- NbWMo2Si8 (niobium tungsten molybdenum silicide) (I4/mmm), neutral Nb-on-Mo antisite (Nb_Mo), 24 atoms per supercell, pure elements as reference: MS2 (remark: doubtful: it includes the strain energy of another functional's geometry) defect formation energy 0.14 eV
- Cd5Sn3Se8 (R-3m), neutral Sn vacancy, 32-atom cell, from the pure elements: DFT (PBEsol) defect formation energy 0.88 eV